At the r2SCAN-D4/SMD//B3LYP-D4 level, the aqueous cleavage of the Si-O bond of Si(OH)3-OSO2OH (a cluster model of SiO2 in sulfuric acid) by H3PO4 (3 additional explicit H₂O, etchant at 1 mol L⁻¹, associative reaction path) (remark: this method missed its lab check) shows a maximum Gibbs energy rise from the reactants or any minimum to a later transition state at 25 °C of 41.1 kJ mol⁻¹ and a base-10 logarithm of the per-bond Eyring rate in s⁻¹ at 25 °C and an etchant concentration of 1 mol L⁻¹ of 5.6.
According to r2SCAN+rVV10, the initially clean (10-10) facet of wurtzite-phase ZnO with HBr adsorbed to an areal density of 3.0 × 10¹⁴ cm⁻² (1.34 nm² slab cell) has a Q_Bader (mean) of added H bound to 1 O of 0.59 e and a mean H-O bond length for added hydrogen bonded to 1 O of 0.969 Å.
According to r2SCAN, a free-standing 0.55 nm diameter [100] nanowire of TiSi₂ [Cmcm, No. 63] (6 atoms per unit cell, composition Ti₂Si₄) has a N_broken/N_bulk for bonds no longer than 3.1 Å in the ideal cut of 46 % and an undercoordinated atom fraction (as cut, before relaxation) of 100 %.
At the rev-vdW-DF2 level, Zn₇Mo [Fm-3m, No. 225] (remark: not checked against measurements) shows a formation enthalpy of -0.01 eV atom⁻¹.
At the ωB97M-V//ωB97X-D3(BJ) level, loss of CO⁺ from gaseous W(C₂H₄)(CO)₄⁺ to leave neutral W(C₂H₄)(CO)₃ (remark: not checked against measurements) shows an energy change on dissociation at 0 K of 8.53 eV.
According to HSE06-D3(BJ)//r2SCAN+rVV10, the etch step (*O)SiF3 + PF5(g) → *OPF4 + SiF4(g) (PF5 breaking the last Si-O back bond; once the site has reacted with 2 HF) on a-SiO₂ (4.1 OH/nm²) (scission of the 1.60 Å bond at the Si with starting bonds Si-F 1.56, 1.57, 1.57 Å and Si-O 1.60 Å, in-plane cell area 1.45 nm²) (remark: not checked against measurements; a better way to the gas may need less; one patch of a glass that a learned potential made; one site of one small amorphous model; the surface is metastable, as it has a lower form) has an energy required to desorb the volatile reaction product of 0.23 eV.
At the ωB97X-D3(BJ) level, gaseous GeF2 (name: difluorogermylene) shows a Hirshfeld charge of the germanium atom of 0.51 e and a Hirshfeld atomic charge of each F of -0.26 e.
At the r2SCAN+rVV10 level, polar orthorhombic (Pca21) Hf₀.₅Zr₀.₅O₂ with Ta on 3.12% of the cation sites and N on 1.56% of the anion sites (fully relaxed Zr₁₆Hf₁₅TaO₆₃N supercell, one special quasi-random structure) shows a cell volume per cation of 33.45 Å^3 and an avg. polar displacement of anions vs. ideal fluorite lattice sites of 0.285 Å.